{"compound": "bond scission of adsorbed (CH₃)₃CN that gives CH₃C(CH₂)(CH₃)N* and H* on molybdenum (111)", "method": "harmonic transition-state theory on RPBE//rev-vdW-DF2", "log10 k_fwd (s⁻¹) at 200 °C": 5.5, "log10 k_fwd (s⁻¹) at 300 °C": 6.7, "log10 k_fwd (s⁻¹) at 400 °C": 7.6, "lg(k_rev/s⁻¹) at 300 °C, site-normalised, unit coverages": 5.4}
{"compound": "reaction Ni(cyclo[CCHCHCHCH])* → Ni* + cyclo[CCHCHCHCH]* on Ni/Si-terminated NiSi(111)", "method": "harmonic transition-state theory on optB88-vdW//rev-vdW-DF2", "remark": "the same calculation in rev-vdW-DF2 missed its lab check on barriers; the saddle is mainly another motion than the bond's breaking", "log10 k_fwd (s⁻¹) at 200 °C": 4.7, "log10 k_fwd (s⁻¹) at 300 °C": 6.2, "log10 k_fwd (s⁻¹) at 400 °C": 7.2, "lg(k_rev/s⁻¹) at 300 °C, site-normalised, unit coverages": 7.4}
{"compound": "splitting of CHCHCHCCHCH* into co-products CHCHCCH* and C₂H₂* on the (10-11) face of ruthenium", "method": "harmonic transition-state theory on rev-vdW-DF2", "remark": "this method missed its lab check on barriers", "log10 k_fwd (s⁻¹) at 200 °C": 5.9, "log10 k_fwd (s⁻¹) at 300 °C": 7.2, "log10 k_fwd (s⁻¹) at 400 °C": 8.2, "lg(k_rev/s⁻¹) at 300 °C, site-normalised, unit coverages": 4.0}
{"compound": "Mo(NH)* → MoN* + H* on the Mo/N-terminated β-Mo₂N(001) surface", "method": "harmonic transition-state theory on r²SCAN+rVV10//rev-vdW-DF2", "remark": "the same calculation in rev-vdW-DF2 missed its lab check on barriers; the program warned about an electronic state", "log10 k_fwd (s⁻¹) at 200 °C": 3.5, "log10 k_fwd (s⁻¹) at 300 °C": 5.1, "log10 k_fwd (s⁻¹) at 400 °C": 6.3}
{"compound": "reaction Ti(N(CH3)2)2(C2H5)Cl* + H* → Ti(N(CH3)2)2Cl* + C2H6* on Al-terminated Al3Ti(110)", "method": "harmonic transition-state theory on rev-vdW-DF2", "remark": "this method missed its lab check on barriers", "log10(kf/s⁻¹) at 200 °C, per site at unit coverages": 7.5, "log10(kf/s⁻¹) at 300 °C, per site at unit coverages": 8.6, "log10(kf/s⁻¹) at 400 °C, per site at unit coverages": 9.4, "lg(k_rev/s⁻¹) at 300 °C, site-normalised, unit coverages": -1.3}
{"compound": "elementary step CHCHCHCHC* + * → CHCCHCHC* + H* on θ-CuAl₂(001) with Al termination", "method": "harmonic transition-state theory on rev-vdW-DF2", "remark": "this method missed its lab check on barriers", "log10 k_fwd (s⁻¹) at 200 °C": 7.7, "log10 k_fwd (s⁻¹) at 300 °C": 8.7, "log10 k_fwd (s⁻¹) at 400 °C": 9.4, "lg(k_rev/s⁻¹) at 300 °C, site-normalised, unit coverages": 6.4}
{"compound": "reaction Ni(iPr-dad)2* → Ni(CH3CH(CH3)NCHCHNC(CH3)CH3)(iPr-dad)* + H* on Al/Ni-terminated NiAl(110) precovered with 12.2 Al per nm²", "system": "1.64 nm² cell, iPr-dad: 1,4-diisopropyl-1,4-diazabutadiene", "method": "harmonic transition-state theory on optB88-vdW//rev-vdW-DF2", "remark": "the same calculation in rev-vdW-DF2 missed its lab check on clean surfaces' barriers; may be too fast, as any rise to the separated fragments isn't counted", "log10 k_fwd (s⁻¹) at 200 °C": 6.9, "log10 k_fwd (s⁻¹) at 300 °C": 7.9, "log10 k_fwd (s⁻¹) at 400 °C": 8.6, "log10 of the reactive uptake coefficient per gas-surface collision at T = 300 °C": 0.0}
{"compound": "reaction Al(C2H5)2(acac)* → Al(C2H5)(acac)* + C2H5* on Al-terminated RuAl(100)", "system": "acac: acetylacetonate", "method": "harmonic transition-state theory on rev-vdW-DF2", "remark": "this method missed its lab check on barriers", "log10 k_fwd (s⁻¹) at 200 °C": 6.4, "log10 k_fwd (s⁻¹) at 300 °C": 7.4, "log10 k_fwd (s⁻¹) at 400 °C": 8.1, "lg(k_rev/s⁻¹) at 300 °C, site-normalised, unit coverages": 5.8, "log10 of the reactive uptake coefficient per gas-surface collision at T = 300 °C": 0.0}
{"compound": "Ta(NH₂)Cl₃* → Ta(NH)Cl₃* + H* on the N-terminated ε-TaN(10-11) surface", "method": "harmonic transition-state theory on rev-vdW-DF2", "remark": "this method missed its lab check on barriers; the saddle is mainly another motion than the bond's breaking; further bonds break past the saddle", "log10 k_fwd (s⁻¹) at 200 °C": 4.1, "log10 k_fwd (s⁻¹) at 300 °C": 5.6, "log10 k_fwd (s⁻¹) at 400 °C": 6.7, "lg(k_rev/s⁻¹) at 300 °C, site-normalised, unit coverages": -4.1}
{"compound": "scission of chemisorbed Ir(CO) into adsorbed Ir and adsorbed CO on Al/Ir-terminated IrAl(110)", "method": "harmonic transition-state theory on RPBE//rev-vdW-DF2", "log10 k_fwd (s⁻¹) at 200 °C": 3.6, "log10 k_fwd (s⁻¹) at 300 °C": 5.1, "log10 k_fwd (s⁻¹) at 400 °C": 6.2, "lg(k_rev/s⁻¹) at 300 °C, site-normalised, unit coverages": 7.1}
{"compound": "elementary step BH₂OC(CH₃)(CHC(CH₃)(O))(ads) → acac(ads) + BH₂(ads) on the Rh(211) surface", "system": "acac: acetylacetonate", "method": "harmonic transition-state theory on RPBE//rev-vdW-DF2", "log10 k_fwd (s⁻¹) at 200 °C": 6.4, "log10 k_fwd (s⁻¹) at 300 °C": 7.6, "log10 k_fwd (s⁻¹) at 400 °C": 8.5, "lg(k_rev/s⁻¹) at 300 °C, site-normalised, unit coverages": 2.5, "log10 of the reactive uptake coefficient per gas-surface collision at T = 300 °C": -6.2}
{"compound": "formation of SiH* and an adsorbed iodine atom from SiHI* on silicon-terminated C49-type TiSi₂(021) (Miller indices for a < c < b)", "method": "harmonic transition-state theory on optB88-vdW//rev-vdW-DF2", "remark": "the same calculation in rev-vdW-DF2 missed its lab check on barriers", "log10 k_fwd (s⁻¹) at 200 °C": 11.1, "log10 k_fwd (s⁻¹) at 300 °C": 11.4, "log10 k_fwd (s⁻¹) at 400 °C": 11.6, "lg(k_rev/s⁻¹) at 300 °C, site-normalised, unit coverages": 5.5}
{"compound": "reaction CoCp(CO)2* → CoCp(CO)* + CO* on Co/Si-terminated CoSi(100)", "method": "harmonic transition-state theory on r²SCAN+rVV10//rev-vdW-DF2", "remark": "the same calculation in rev-vdW-DF2 missed its lab check on barriers; the slab's lower magnetic state isn't used", "log10 k_fwd (s⁻¹) at 200 °C": 9.7, "log10 k_fwd (s⁻¹) at 300 °C": 10.2, "log10 k_fwd (s⁻¹) at 400 °C": 10.6, "lg(k_rev/s⁻¹) at 300 °C, site-normalised, unit coverages": -2.5, "log10 of the reactive uptake coefficient per gas-surface collision at T = 300 °C": 0.0}
{"compound": "the reaction HCN* → CH* + N* on Co(0001)", "method": "harmonic transition-state theory on RPBE//rev-vdW-DF2", "log10 k_fwd (s⁻¹) at 200 °C": -0.8, "log10 k_fwd (s⁻¹) at 300 °C": 1.6, "log10 k_fwd (s⁻¹) at 400 °C": 3.3, "lg(k_rev/s⁻¹) at 300 °C, site-normalised, unit coverages": 3.0, "log10 of the reactive uptake coefficient per gas-surface collision at T = 300 °C": -6.7}
{"compound": "the reaction Hf(NH)I4* → Hf(NH)I3* + I* on Hf/N-terminated HfN(100)", "method": "harmonic transition-state theory on RPBE//rev-vdW-DF2", "remark": "the program warned about an electronic state", "log10 k_fwd (s⁻¹) at 200 °C": 8.9, "log10 k_fwd (s⁻¹) at 300 °C": 9.5, "log10 k_fwd (s⁻¹) at 400 °C": 10.0, "lg(k_rev/s⁻¹) at 300 °C, site-normalised, unit coverages": 1.6}
{"compound": "bond scission of adsorbed CH₃C(CH₂)CH₃ that gives CH₃C(CH₂)CH₂* and H* on copper (111)", "method": "harmonic transition-state theory on RPBE//rev-vdW-DF2", "remark": "the reactant is unbound in this method, so this means little", "log10 k_fwd (s⁻¹) at 200 °C": 0.0, "log10 k_fwd (s⁻¹) at 300 °C": 2.2, "log10 k_fwd (s⁻¹) at 400 °C": 3.7}
{"compound": "decomposition of surface-bound Al(N(CH₃)₃) to an adsorbed aluminum atom and adsorbed N(CH₃)₃ on the iridium (111) surface", "method": "harmonic transition-state theory on rev-vdW-DF2", "remark": "this method missed its lab check on barriers", "log10 k_fwd (s⁻¹) at 200 °C": -0.3, "log10 k_fwd (s⁻¹) at 300 °C": 2.1, "log10 k_fwd (s⁻¹) at 400 °C": 3.8, "lg(k_rev/s⁻¹) at 300 °C, site-normalised, unit coverages": 6.6}
{"compound": "reaction Si3H8* → SiH3SiHSiH3* + H* on Si-terminated CoSi2(111) precovered with 6.3 CH2CHCH2 per nm²", "system": "A = 1.12 nm²", "method": "harmonic transition-state theory on rev-vdW-DF2", "remark": "this method missed its lab check on clean surfaces' barriers; the surface itself rearranges; the search may have missed a lower arrangement of the layer; the barrier may be too low, as DFT didn't follow the whole path", "log10 k_fwd (s⁻¹) at 200 °C": -11.0, "log10 k_fwd (s⁻¹) at 300 °C": -7.2, "log10 k_fwd (s⁻¹) at 400 °C": -4.5, "log10 of the reactive sticking coefficient at 300 °C, neglecting site blocking by the layer": -19.7}
{"compound": "Al(C₂H₅)₃I* → Al(C₂H₅)₃* + I* on Al/Sc-terminated Al₃Sc(111)", "method": "harmonic transition-state theory on optB88-vdW//rev-vdW-DF2", "remark": "the same calculation in rev-vdW-DF2 missed its lab check on barriers", "log10 k_fwd (s⁻¹) at 200 °C": 10.8, "log10 k_fwd (s⁻¹) at 300 °C": 11.0, "log10 k_fwd (s⁻¹) at 400 °C": 11.1, "lg(k_rev/s⁻¹) at 300 °C, site-normalised, unit coverages": 8.3}
{"compound": "CH₃* → CH₂* + H* on N/Ti-terminated TiN(100)", "method": "harmonic transition-state theory on RPBE//rev-vdW-DF2", "remark": "a much lower path may exist", "log10 k_fwd (s⁻¹) at 200 °C": -12.8, "log10 k_fwd (s⁻¹) at 300 °C": -8.5, "log10 k_fwd (s⁻¹) at 400 °C": -5.5, "lg(k_rev/s⁻¹) at 300 °C, site-normalised, unit coverages": 7.5}
{"compound": "WOCl₂* → WCl₂* + O* on the Si-terminated tetragonal WSi₂(112) surface", "method": "harmonic transition-state theory on r²SCAN+rVV10//rev-vdW-DF2", "remark": "the same calculation in rev-vdW-DF2 missed its lab check on barriers", "log10 k_fwd (s⁻¹) at 200 °C": 5.5, "log10 k_fwd (s⁻¹) at 300 °C": 6.7, "log10 k_fwd (s⁻¹) at 400 °C": 7.6}
{"compound": "the reaction HBr* → Br* + H* on Si-terminated tetragonal MoSi2(112)", "method": "harmonic transition-state theory on RPBE//rev-vdW-DF2", "log10 k_fwd (s⁻¹) at 200 °C": 11.7, "log10 k_fwd (s⁻¹) at 300 °C": 11.7, "log10 k_fwd (s⁻¹) at 400 °C": 11.7, "lg(k_rev/s⁻¹) at 300 °C, site-normalised, unit coverages": -3.0, "log10 of the reactive uptake coefficient per gas-surface collision at T = 300 °C": -3.1}
{"compound": "reaction CH₂CO(a) → CH₂C(a) + O(a) on IrSi(011), Si termination, b < a < c axis convention", "method": "harmonic transition-state theory on optB88-vdW//rev-vdW-DF2", "remark": "the same calculation in rev-vdW-DF2 missed its lab check on barriers", "log10 k_fwd (s⁻¹) at 200 °C": -2.1, "log10 k_fwd (s⁻¹) at 300 °C": 0.6, "log10 k_fwd (s⁻¹) at 400 °C": 2.5, "lg(k_rev/s⁻¹) at 300 °C, site-normalised, unit coverages": 6.3, "log10 of the reactive uptake coefficient per gas-surface collision at T = 300 °C": -1.6}
{"compound": "BN* → B* + N* on Al/Co-terminated CoAl(110)", "method": "harmonic transition-state theory on optB88-vdW//rev-vdW-DF2", "remark": "the same calculation in rev-vdW-DF2 missed its lab check on barriers", "log10 k_fwd (s⁻¹) at 200 °C": -2.6, "log10 k_fwd (s⁻¹) at 300 °C": 0.2, "log10 k_fwd (s⁻¹) at 400 °C": 2.1, "lg(k_rev/s⁻¹) at 300 °C, site-normalised, unit coverages": 2.1}
{"compound": "dissociation of adsorbed AlH(CH₃)₂Br into AlH(CH₃)₂* and Br* on Al-terminated Al₃Ta(110)", "method": "harmonic transition-state theory on rev-vdW-DF2", "remark": "this method missed its lab check on barriers; the barrier may be too low, as DFT didn't follow the whole path", "log10 k_fwd (s⁻¹) at 200 °C": 6.5, "log10 k_fwd (s⁻¹) at 300 °C": 7.4, "log10 k_fwd (s⁻¹) at 400 °C": 8.0, "lg(k_rev/s⁻¹) at 300 °C, site-normalised, unit coverages": 5.9}
{"compound": "bond scission of adsorbed CH₂CH that gives CH₂C* and H* on platinum (111)", "method": "harmonic transition-state theory on r²SCAN+rVV10//rev-vdW-DF2", "remark": "the same calculation in rev-vdW-DF2 missed its lab check on barriers", "log10 k_fwd (s⁻¹) at 200 °C": 10.3, "log10 k_fwd (s⁻¹) at 300 °C": 10.8, "log10 k_fwd (s⁻¹) at 400 °C": 11.2, "lg(k_rev/s⁻¹) at 300 °C, site-normalised, unit coverages": 5.9}